BaCaNi4Si2 [P-6m2] by r2SCAN meta-GGA => 5d-projected local density of states at the Fermi level per eV per barium atom 0.63, 3d-projected local density of states at the Fermi level per eV per calcium atom 0.27, 3d-projected local density of states at the Fermi level per eV per nickel atom 0.62, 3p-projected local density of states at the Fermi level per eV per silicon atom 0.48
N2 Rh1 Ti4 [Cmcm] by r2SCAN meta-GGA => 3d-projected local density of states at the Fermi level per eV per titanium atom 0.57, 4d-projected local density of states at the Fermi level per eV per rhodium atom 0.33, 2p-projected local density of states at the Fermi level per eV per nitrogen atom 0.052
As1 La3 Sb1 [Pnma] by r2SCAN+rVV10 => 5d-projected local density of states at the Fermi level per eV per lanthanum atom 0.55, 4f-projected local density of states at the Fermi level per eV per lanthanum atom 0.056, 5s-projected local density of states at the Fermi level per eV per antimony atom 0.005, 5p-projected local density of states at the Fermi level per eV per antimony atom 0.050, 4s-projected local density of states at the Fermi level per eV per arsenic atom 0.007, 4p-projected local density of states at the Fermi level per eV per arsenic atom 0.050
Td-niobium iridium tetratelluride [Pmn21] by r2SCAN+rVV10 => 5d-projected local density of states at the Fermi level per eV per iridium atom 0.046, 4d-projected local density of states at the Fermi level per eV per niobium atom 0.47, 5s-projected local density of states at the Fermi level per eV per tellurium atom 0.003, 5p-projected local density of states at the Fermi level per eV per tellurium atom 0.11
Ag1 Al4 Ga2 La1 [P4/mmm] by r2SCAN meta-GGA => 5d-projected local density of states at the Fermi level per eV per lanthanum atom 0.31, 4f-projected local density of states at the Fermi level per eV per lanthanum atom 0.15, 4d-projected local density of states at the Fermi level per eV per silver atom 0.040, 4s-projected local density of states at the Fermi level per eV per gallium atom 0.030, 4p-projected local density of states at the Fermi level per eV per gallium atom 0.18, 3p-projected local density of states at the Fermi level per eV per aluminum atom 0.15
Ir1 Pt2 Sc4 [R-3m] by r2SCAN meta-GGA => 3d-projected local density of states at the Fermi level per eV per scandium atom 0.33, 5d-projected local density of states at the Fermi level per eV per iridium atom 0.071, 5d-projected local density of states at the Fermi level per eV per platinum atom 0.060
Ca3ZnSn2 [Pnma] by r2SCAN meta-GGA => 3d-projected local density of states at the Fermi level per eV per calcium atom 0.38, 3d-projected local density of states at the Fermi level per eV per zinc atom 0.009, 5s-projected local density of states at the Fermi level per eV per tin atom 0.007, 5p-projected local density of states at the Fermi level per eV per tin atom 0.40
Al1 Au4 Sn5 [C2/m] by r2SCAN meta-GGA => 5d-projected local density of states at the Fermi level per eV per gold atom 0.079, 3p-projected local density of states at the Fermi level per eV per aluminum atom 0.28, 5s-projected local density of states at the Fermi level per eV per tin atom 0.083, 5p-projected local density of states at the Fermi level per eV per tin atom 0.42
Al1 Hf2 Mo1 [Fm-3m] by r2SCAN meta-GGA => 5d-projected local density of states at the Fermi level per eV per hafnium atom 0.74, 4d-projected local density of states at the Fermi level per eV per molybdenum atom 0.36, 3p-projected local density of states at the Fermi level per eV per aluminum atom 0.17
Cr5 Os1 [P4/mmm] by r2SCAN meta-GGA => 3d-projected local density of states at the Fermi level per eV per chromium atom 0.42, 5d-projected local density of states at the Fermi level per eV per osmium atom 0.81
Ce2 K3 Pa1 Se6 [C2/m] by r2SCAN+rVV10 => 5d-projected local density of states at the Fermi level per eV per cerium atom 0.52, 4f-projected local density of states at the Fermi level per eV per cerium atom 1.10, 6d-projected local density of states at the Fermi level per eV per protactinium atom 0.51, 5f-projected local density of states at the Fermi level per eV per protactinium atom 1.95, 4p-projected local density of states at the Fermi level per eV per selenium atom 0.036
Y7Ni2Se2 [Imm2] by r2SCAN meta-GGA => 4d-projected local density of states at the Fermi level per eV per yttrium atom 0.77, 3d-projected local density of states at the Fermi level per eV per nickel atom 0.29, 4p-projected local density of states at the Fermi level per eV per selenium atom 0.049